According to MACE-MPA-0 (machine-learned potential), CoRuZrGe (space group P-43m) has an E_form of -0.48 eV per atom.
At the PBEsol level, Co4IrZr (space group F-43m) (+1% axial strain in the [001] direction) shows a V/N of 12.5 Å³ per atom.
According to HSE06+D3, C9F5N (space group P-1) has a calculated band-gap energy of 3.66 eV.
According to LDA, mercuric molybdate (HgMoO4) (space group I41/a) has a calculated band-gap energy of 1.54 eV.
At the r2SCAN level, Sn3Pb2Si3 (space group P3m1) (on the lattice of Sn3Ge2Si3) shows a calculated band-gap energy of 0.00 eV.
At the PBEsol level, AlCuIrZr (space group P-43m) (remark: doubtful: two programs disagree under PBEsol) shows a refractive index at 589 nm of 3.412.
At the r2SCAN level, In2GeS (space group Pmm2) shows a V/N of 27.8 Å³ per atom.
At the r2SCAN level, Ga4AlP5 (space group I-4m2) (at 3 GPa) shows a V/N of 19.7 Å³ per atom.
At the r2SCAN+rVV10 level, PtPd2CoTe6 (space group R-3) (at 1 gigapascals) shows an average DOS within approximately ±0.2 eV of the Fermi level of 0.453 states/eV per atom.
At the PBEsol level, Cs2GeCl3Br (space group I4mm) (on the lattice of Cs2SnCl3Br) shows a calculated minimum direct energy gap of 1.736 eV.
At the DD-r2SCANH+SOC level, C6H6Se4 (space group P21) (at 1.5 gigapascals) shows a calculated minimum direct energy gap of 1.987 eV.
At the r2SCAN level, Ba4AsI5 (space group Immm) shows an E_form of -2.04 eV per atom.